Computed values

Formula, Symmetry, Case, Method, Remark, Result
wurtzite AlN, -, -, "RPA on RPBE's orbitals, for r2SCAN+rVV10's lowest face", -, surface energy in the random phase approximation 2.45 J/m^2
Y5Ru2Rh2, I4/mmm, (001) surface, r²SCAN, "on (001), next to Ru and Y", "energy of dissociatively adsorbed H₂ with adjacent fragments, using the r²SCAN functional -1.30 eV"
triclinic Ta₉Zn₂, P1̄, (001)-oriented surface, r²SCAN, -, E_surf 1.09 J/m^2
tetragonal Ge₃Li₆Pt₈Rh₄Si₃, P4/mmm, -, r2SCAN+rVV10, -, mean atomic volume 12.9 Å³/atom
triclinic Hf₅Mg₂O₁₂, P1, -, r²SCAN, -, formation enthalpy -3.59 eV/atom
Pd5Au4Sn, Cmmm, (010) surface, r²SCAN, -, E_surf 1.08 J/m^2
tetragonal Nd₃O₁₆Pa₄Pm, P4̄m2, -, r²SCAN, -, theoretical density 8.94 g cm⁻³; energy relative to competing phases 22 meV atom⁻¹
hexagonal Al₈H₈Mo₃N₁₆Nb, P6₃/mmc, -, r²SCAN, -, mean atomic volume 9.6 Å³/atom
triclinic Ba₇GdKO₃₂Sr₇, P1, -, HSE06, -, computed VBM–CBM gap 4.75 eV
tetragonal AgHg₂Zr₅, P4₂/mcm, -, r²SCAN, -, formation enthalpy -0.16 eV/atom
tetragonal OSiZr, P4/nmm, -, r²SCAN, -, modulus of rigidity 122 GPa; E 300 GPa
quadruple perovskite Cu₃NdO₁₂Ru₄, -, -, r²SCAN, -, incompressibility 238 GPa